Compound & Space group & Case & Theory & Atomic volume [Å^3/atom] \\
\hline
tetragonal Ge$_{2}$SiC & P$\bar{4}$m2, No. 115 & +3% (001) biaxial strain & r2SCAN & 17.1 \\